Simulation summary

When Sm5Sr16K3SbAsS22 [No. 8] is calculated with HSE06 (remark: 4f levels left out), the calculated band gap is 1.96 eV.
When Ca2TeSe [No. 187] is calculated with r2SCAN+rVV10, the calculated least direct gap is 2.32 eV.
We ran r2SCAN on YLa3Si4O14 [No. 1] and found that its bulk modulus is 104 GPa.
When PdSn4Te4 [R3m] is calculated with r2SCAN+rVV10, the calculated band gap is 0.00 eV.
When IrPrSi [No. 129] is calculated with r2SCAN, the formation energy is -1.00 eV per atom.
When Pd2Lu3 [No. 47] is calculated with a learned potential, harmonic, on a structure that the potential relaxed and DFT didn't, the lowest optical phonon at Γ (negative if imaginary) by a learned potential is 2 cm⁻¹, the highest phonon at Γ without the LO shift by a learned potential is 140 cm⁻¹, the lowest phonon among the waves that double the cell (negative if imaginary) by a learned potential is -28 cm⁻¹, the most imaginary phonon (negative, or 0 if there is none) by a learned potential is -28 cm⁻¹ and the top of the phonon spectrum by a learned potential is 144 cm⁻¹.
We ran PBEsol on TlTa6W2Si8N20 [P-6m2] and found that its density is 8.06 g/cm³, its energy above competing phases is 29 meV/atom and its states at Fermi level is 0.06 per eV per atom.
When the (100) face of Se7S2 [No. 5] is calculated with r2SCAN+rVV10, the ionization energy is 5.48 eV.
When the (01-1) surface of SnGe5 [P-1] is calculated with r2SCAN+rVV10 (remark: may be polar), the surface energy is 1.17 J/m².
When TiAlRbO4 [No. 33] is calculated with r2SCAN, the density is 3.13 g/cm³, the energy above competing phases is 0 meV/atom and the cohesive energy is 5.97 eV/atom.
We ran HSE06 on InZnSbO5 [No. 36] and found that its calculated least direct gap is 3.01 eV and its calculated band gap with spin-orbit coupling is 2.78 eV.
We ran r2SCAN on the (11-20) face of Ti8La7Sb8AsO48 [No. 143] and found that its surface energy is 1.17 J/m².
When the (130) face of K5SbSe4 [No. 36] is calculated with HSE06, as a correction to r2SCAN+rVV10 (remark: a learned potential puts a cut that couldn't be used 0.07 J/m² lower), the ionisation energy by HSE06 is 4.00 eV and the electron affinity by HSE06 at the most stable face is 2.07 eV.
When CsPrRu4SiAs3 [P4mm] is calculated with r2SCAN, the formation energy is -0.72 eV per atom.
When the (01-15) face of Al2V5C3 [No. 166] is calculated with r2SCAN, the surface energy is 2.39 J/m².
We ran r2SCAN on MgAg3 [I4/mmm] and found that its bulk modulus is 88 GPa.
When Ba4Pd2HfO8 [Immm] is calculated with mBJ, the calculated excess of the least direct gap over the band gap in mBJ is 0.39 eV.
When Al2Pt2Mg [No. 164] is calculated with r2SCAN, the bulk modulus is 137 GPa.
When PtNb3C2 [No. 194] is calculated with PBEsol, the magnetic moment is 0.00 μB per atom.
We ran r2SCAN on Al13Ti7 [No. 123] (treated as non-magnetic) and found that its volume is 15.7 Å³ per atom.
When the (12-32) face of Al2Mo3W3 [No. 155] is calculated with r2SCAN, the surface energy is 3.14 J/m².
When MnSiTe3 [R-3] is calculated with r2SCAN, the formation energy is -0.30 eV per atom.
When Ta8BaSe5 [No. 65] is calculated with r2SCAN, the shear modulus is 30 GPa and the Young's modulus is 77 GPa.
We ran r2SCAN+rVV10 on Rb2C14Te3 [No. 1] and found that its magnetic moment is 0.00 μB per atom.
We ran r2SCAN on Be2Si2SbAs3 [No. 51] and found that its volume is 20.2 Å³ per atom.
We ran G0W0 with spin-orbit coupling on KBeSb [P4/nmm] and found that its calculated band gap is 0.72 eV.
When Ga5AlB6O18 [No. 147] is calculated with r2SCAN, the volume is 8.5 Å³ per atom.
We ran HSE06 on In4TeSe3 [No. 156] and found that its calculated least direct gap is 0.76 eV and its calculated band gap with spin-orbit coupling is 0.68 eV.
We ran r2SCAN on RaSm50 [I4/m] (no spin) and found that its density is 7.37 g/cm³ and its states at Fermi level is 1.244 per eV per atom.
We ran r2SCAN+U with the RPA's correction on a neutral O vacancy in rhombohedral LaGaO3 [R-3c] and found that its energy of a vacancy of the most electronegative element with the RPA's correction is 5.85 eV.
We ran HSE06 on CrFeBiYO6 [No. 7] and found that its volume is 11.4 Å³ per atom.
We ran r2SCAN on Sr5Li10Ge4SiO20 [No. 82] and found that its density is 4.10 g/cm³, its energy above competing phases is 8 meV/atom and its cohesive energy is 5.07 eV/atom.